Compound	Symmetry	Case	Theory	Remark	Result
2H-MoSe2	-	Ni in an interstitial position	HSE	a lower state may be missing; this method missed its lab check on levels	emission width at 300 K (electron capture at charge +1) 0.22 eV
zinc-blende GeSi	F-43m	Gd replacing Ge	HSE	not converged with the cell's size; a charge may not be stable; not checked against measurements	emission width at 300 K (electron capture at charge 0) 0.28 eV
4H-SiC	-	Re replacing Si, 2b site, CN = 4 (C), d_avg = 1.89 Å	DD-RSH-CAM	-	emission width at 300 K (hole capture at charge 0) 0.36 eV
B-Ta2O5	C2/c	Ca replacing Ta	DD-RSH-CAM	-	emission width at 300 K (electron capture at charge -2) 0.88 eV
A-type La2O3	-	Nb replacing La	HSE	-	emission width at 300 K (hole capture at charge +1) 0.71 eV
alpha-quartz SiO2	-	N in an interstitial position	DD-RSH-CAM	a lower state may be missing; this method missed its lab check on levels	emission width at 300 K (electron capture at charge +1) 1.26 eV
cubic AlP	-	W in an interstitial position	DD-RSH-CAM	a lower state may be missing; this method missed its lab check on levels	emission width at 300 K (hole capture at charge 0) 0.26 eV
HfZrO4	P-1	W replacing Zr, alloy with ordered site occupancies	HSE	-	emission width at 300 K (hole capture at charge +1) 0.65 eV
CuAu-ordered GaAlAs2	P-4m2	interstitial Zn, an ordered alloy	HSE	a lower state may be missing; a charge may not be stable; this method missed its lab check on levels	emission width at 300 K (hole capture at charge +1) 0.21 eV
zinc-blende AlAs	F-43m	Cu replacing Al	DD-RSH-CAM	this method missed its lab check on levels	emission width at 300 K (electron capture at charge -1) 0.24 eV
hexagonal BN	-	Zr replacing B	DD-RSH-CAM	this method missed its lab check on levels	emission width at 300 K (hole capture at charge 0) 0.68 eV
α-Si3N4	P31c	B replacing N, at the 2a Wyckoff position with 3 Si nearest neighbours, average distance 1.73 Å	HSE	-	emission width at 300 K (hole capture at charge -1) 0.77 eV
GaAl7N8	Cm	Mo replacing Al, chemically ordered alloy, 4b site, 4 N neighbors, mean bond length 1.89 Å	HSE	-	emission width at 300 K (electron capture at charge +2) 0.63 eV
rhombohedral YOF	R-3m	Zr on Y's site	HSE	this method missed its lab check on levels	emission width at 300 K (hole capture at charge 0) 0.74 eV
C-type Y2O3	-	Ta in an interstitial position	HSE	a lower state may be missing; an unsure finite-size correction; a charge may not be stable; this method missed its lab check on levels	emission width at 300 K (hole capture at charge +4) 0.69 eV
β-Ga2O3	C2/m	Be on Ga's site, on the 4i site with 4 O neighbours at a mean 1.85 Å	DD-RSH-CAM	this method missed its lab check on levels	emission width at 300 K (electron capture at charge 0) 0.83 eV
zinc-blende BAs	-	Hf replacing B	DD-RSH-CAM	a charge may not be stable; this method missed its lab check on levels	emission width at 300 K (hole capture at charge 0) 0.35 eV
YAl3N4	Cm	Si on N's site, an ordered alloy, on the 2a site with 4 Al neighbours at a mean 2.02 Å	HSE	a lower state may be missing; not checked against measurements	emission width at 300 K (hole capture at charge -1) 0.50 eV
InAl7N8	Cm	Ag replacing Al, chemically ordered alloy, 2a site, 4 N neighbors, mean bond length 1.91 Å	HSE	-	emission width at 300 K (electron capture at charge -1) 0.53 eV
tetragonal perovskite BaTiO3	-	Ta replacing Ba	DD-RSH-CAM	the perfect host is probably unstable at 0 K	emission width at 300 K (hole capture at charge +2) 0.79 eV
monoclinic As2Se3	P21/c	Ge on Se's site, on the 4e site with 2 As neighbours at a mean 2.43 Å	DD-RSH-CAM	a charge may not be stable	emission width at 300 K (hole capture at charge -1) 0.48 eV
rhombohedral AlF3	-	Zn in an interstitial position	HSE	a lower state may be missing; this method missed its lab check on levels	emission width at 300 K (hole capture at charge +1) 0.90 eV
ScAl7N8	Cm	Fe replacing Al, chemically ordered alloy, 2a site, 4 N neighbors, mean bond length 1.91 Å	HSE	this method missed its lab check on levels	emission width at 300 K (hole capture at charge -1) 0.58 eV
cubic SrTiO3	Pm-3m	Ta in an interstitial position	DD-RSH-CAM	a lower state may be missing; an unsure finite-size correction; a charge may not be stable; this method missed its lab check on levels	emission width at 300 K (hole capture at charge +4) 0.80 eV